DFT results

Co(SO4)2 (P1) was studied in HSE06, where its calculated bandgap equals 1.13 eV.